Computed values

Crystal; Space group; System; Method; Remark; Result
CH4 adsorbed on Ir(100); -; -; optB88-vdW//rev-vdW-DF2; the same calculation in rev-vdW-DF2 missed its lab check on binding energies; "ΔG of adsorption at 200 °C and a pressure of 10 Pa, harmonic adsorbate model 0.61 eV; ΔG of adsorption at 300 °C and a pressure of 10 Pa, harmonic adsorbate model 0.76 eV; ΔG of adsorption at 400 °C and a pressure of 10 Pa, harmonic adsorbate model 0.91 eV"
amorphous InGaZnO4; -; "In atom (bonded to 6 O; 3.56 Å from the defect) at an O vacancy with one H 2.3 Å away (charge +1; as H on metal; the missing O was bonded to 1 In, 1 Ga and 2 Zn; the metals nearest to the vacant site are Ga at 2.0 Å, Zn at 2.2 Å, Zn at 2.4 Å, In at 3.0 Å and Ga at 3.1 Å)"; HSE06 on r2SCAN geometries; "such values missed their lab check, which had only other elements; a learned potential made the glass"; ¹¹⁵In quadrupole coupling C_Q (eQV_zz/h) -110 MHz
Ti substituting for Ru at the Σ9 (221)[1-10] symmetric tilt grain boundary in CsCl-type RuAl; -; 1.25 solute atoms per nm²; RPBE; not checked against measurements; segregation energy from the same sort of site in bulk RuAl (negative if bound) at the most stable site -0.89 eV
bare TiN(100); -; ordered monolayer of the sulfonic acid C10H5F17O3S (R-SO3H → RSO3* + ½ H2, R = 1H,1H,2H,2H-perfluorodecyl), 3.2 molecules per nm², 2 per cell; BEEF-vdW on rev-vdW-DF2 geometries; not checked against measurements; "monolayer formation energy per molecule from the uncoated substrate and the vapor (negative values favorable) -3.29 eV; substrate work function before coating 3.14 eV"
amorphous SiO2 with 4.1 OH per nm²; -; "band of the rock of CH3 bonded to C (mixed with the rock of CH2 bonded to C and O; the highest in wavenumber of 3 such; one mode per cell) at the reacting site after the step O-H* + SiMe3(OEt) → O-SiMe2(OEt)* + CH4, 1.5 nm² cell"; DFT (PBEsol); "such values missed their lab check in r2SCAN+rVV10; one small patch, and a learned potential made the glass; the product may have lower forms"; harmonic wavenumber 1149 cm^-1
Si2N2O (disilicon dinitride oxide); Cmc21, #36; pair made of Si-site P and Si-site P, charge state 0, C1 symmetry; HSE06 at r2SCAN's lattice; -; length of the shortest P–N bond at the defect center 1.532 angstrom
HfSiO4; I41/amd; Al on Si's site next to P on Si's site, in its lowest form at each charge; DD-r2SCAN; not checked against measurements; "Ω_rel at q = 0 2.7 Å³; rate of change of formation energy with (001) in-plane biaxial tensile strain at charge 0 -33 meV/%; dE_f/dε (uniaxial stress ∥ [100], tensile ε > 0, q = 0) -15 meV/%"
H-covered Ru(0001) (θ = 1 ML, fcc sites); -; "C atom (in a molecule with no bond to the surface; bonded to 3 H and Si; one of 3 alike) of intact adsorbed SiMe3(NEt2), adsorbate coverage of 0.99 per nm²"; PBEsol ΔSCF on r2SCAN+rVV10 geometries; "not checked against measurements; at best metastable, as a reacted form is lower; the hole is probably overscreened in this small cell; a charge-transfer final state, so the main line may lie higher"; core-level C 1s binding-energy shift (relative to C bonded to 3 H and Si in gaseous SiMe3(NEt2), after adding the adsorbate-free surface's work function) -0.15 eV